Calculated properties

According to r2SCAN meta-GGA, an O vacancy (charge +1; the missing O was bonded to 3 In and 1 Ga; nearest metals In at 2.0 Å, In at 2.3 Å, In at 2.5 Å, Ga at 2.7 Å and Zn at 3.5 Å) in InGaZnO4 in a low-density amorphous state at 4.75 g/cm³ (remark: not checked against measurements; a learned potential made the glass; this form is never the stable one in HSE06) has an RMS field spread σB of the whole In, Ga and H EPR hyperfine pattern about its center of gravity of 385.9 mT, a second-moment width √M2 of the full In, Ga and H ESR hyperfine envelope omitting the nucleus with the largest share of M2 of 55.9 mT and a participation ratio (PR) of the spin density as a fraction of a roughly 170-atom cell of 0.044.
According to rev-vdW-DF2 on r2SCAN+rVV10 geometries, the reaction Si-O + H2 → Si-H + H-O of one molecule with one Si-O bond in SiO2 (amorphous) (one bond chosen as representative, 1.63 Å long, coordination 4 O at the attacked Si and 2 Si at the leaving O, angle at that O 128°) (remark: not checked against measurements; a learned potential made the glass) has a pre-reactive complex energy relative to the separated reactants (free molecule and empty glass) of -0.14 eV.